Calculated properties

crystal	symmetry	method	result
orthorhombic HfNb<sub>2</sub>Ru<sub>5</sub>B<sub>2</sub>	Cmmm	r²SCAN	mean Bader basin volume V<sub>Bader</sub> of Hf 12.4 Å³; mean Bader basin volume V<sub>Bader</sub> of Nb 12.7 Å³; mean Bader basin volume V<sub>Bader</sub> of Ru 16.3 Å³; mean Bader basin volume V<sub>Bader</sub> of B 7.6 Å³
monoclinic Sr<sub>10</sub>Ca	C2/m	r²SCAN	mean Bader basin volume V<sub>Bader</sub> of Sr 53.4 Å³; mean Bader basin volume V<sub>Bader</sub> of Ca 79.1 Å³
orthorhombic NiRhIr	Imm2	r²SCAN	mean Bader basin volume V<sub>Bader</sub> of Ni 9.9 Å³; mean Bader basin volume V<sub>Bader</sub> of Rh 13.4 Å³; mean Bader basin volume V<sub>Bader</sub> of Ir 15.3 Å³
tetragonal Ta<sub>4</sub>FeP	P4/mcc	r²SCAN	mean Bader basin volume V<sub>Bader</sub> of Ta 15.9 Å³; mean Bader basin volume V<sub>Bader</sub> of Fe 14.0 Å³; mean Bader basin volume V<sub>Bader</sub> of P 16.2 Å³
hexagonal Ti<sub>3</sub>RhIr<sub>2</sub>Ga<sub>3</sub>	P-62m	r²SCAN	mean Bader basin volume V<sub>Bader</sub> of Ti 9.7 Å³; mean Bader basin volume V<sub>Bader</sub> of Rh 18.8 Å³; mean Bader basin volume V<sub>Bader</sub> of Ir 22.2 Å³; mean Bader basin volume V<sub>Bader</sub> of Ga 13.9 Å³
triclinic C<sub>2</sub>H<sub>5</sub>KN<sub>3</sub>O<sub>3</sub>PS<sub>2</sub>	P-1	r²SCAN+rVV10	mean Bader basin volume V<sub>Bader</sub> of S 35.1 Å³
orthorhombic W<sub>2</sub>O<sub>3</sub>(PO<sub>4</sub>)<sub>2</sub>	Pnma	r²SCAN	mean Bader basin volume V<sub>Bader</sub> of W 9.0 Å³; mean Bader basin volume V<sub>Bader</sub> of P 2.7 Å³; mean Bader basin volume V<sub>Bader</sub> of O 15.8 Å³
monoclinic Ca<sub>6</sub>Ag<sub>2</sub>P	P2<sub>1</sub>/c	r²SCAN	mean Bader basin volume V<sub>Bader</sub> of Ca 20.9 Å³; mean Bader basin volume V<sub>Bader</sub> of Ag 62.9 Å³; mean Bader basin volume V<sub>Bader</sub> of P 40.0 Å³
rhombohedral K<sub>2</sub>Cu<sub>2</sub>OsO<sub>6</sub>	R-3m	r²SCAN+U	mean Bader basin volume V<sub>Bader</sub> of K 18.1 Å³; mean Bader basin volume V<sub>Bader</sub> of Cu 13.1 Å³; mean Bader basin volume V<sub>Bader</sub> of Os 9.1 Å³; mean Bader basin volume V<sub>Bader</sub> of O 13.7 Å³
tetragonal Nd<sub>2</sub>NiO<sub>4</sub>	P4<sub>2</sub>/ncm	r²SCAN+U	mean Bader basin volume V<sub>Bader</sub> of Nd 16.4 Å³; mean Bader basin volume V<sub>Bader</sub> of Ni 8.0 Å³; mean Bader basin volume V<sub>Bader</sub> of O 12.8 Å³
rhombohedral Li<sub>4</sub>AmAs<sub>2</sub>	R-3m	r²SCAN	mean Bader basin volume V<sub>Bader</sub> of Li 3.8 Å³; mean Bader basin volume V<sub>Bader</sub> of Am 25.0 Å³; mean Bader basin volume V<sub>Bader</sub> of As 44.0 Å³
monoclinic C<sub>6</sub>H<sub>5</sub>AlO<sub>6</sub>P<sub>2</sub>	P2<sub>1</sub>/c	r²SCAN+rVV10	mean Bader basin volume V<sub>Bader</sub> of Al 3.4 Å³; mean Bader basin volume V<sub>Bader</sub> of H 5.1 Å³; mean Bader basin volume V<sub>Bader</sub> of C 11.5 Å³; mean Bader basin volume V<sub>Bader</sub> of P 3.3 Å³; mean Bader basin volume V<sub>Bader</sub> of O 16.3 Å³
monoclinic Sr<sub>5</sub>Zn<sub>2</sub>Sn<sub>5</sub>	C2/m	r²SCAN	mean Bader basin volume V<sub>Bader</sub> of Sr 21.7 Å³; mean Bader basin volume V<sub>Bader</sub> of Zn 23.5 Å³; mean Bader basin volume V<sub>Bader</sub> of Sn 45.3 Å³
tetragonal AlTa<sub>2</sub>O<sub>6</sub>	P4<sub>2</sub>/mnm	r²SCAN	mean Bader basin volume V<sub>Bader</sub> of Al 3.2 Å³; mean Bader basin volume V<sub>Bader</sub> of Ta 9.6 Å³; mean Bader basin volume V<sub>Bader</sub> of O 12.3 Å³
hexagonal Nb<sub>2</sub>GaN	P6<sub>3</sub>/mmc	r²SCAN	mean Bader basin volume V<sub>Bader</sub> of Nb 14.0 Å³; mean Bader basin volume V<sub>Bader</sub> of Ga 17.3 Å³; mean Bader basin volume V<sub>Bader</sub> of N 10.0 Å³
monoclinic LaAg<sub>2</sub>SnSe<sub>4</sub>	P2/m	r²SCAN+rVV10	mean Bader basin volume V<sub>Bader</sub> of Ag 19.7 Å³; mean Bader basin volume V<sub>Bader</sub> of La 21.4 Å³; mean Bader basin volume V<sub>Bader</sub> of Sn 20.9 Å³; mean Bader basin volume V<sub>Bader</sub> of Se 28.2 Å³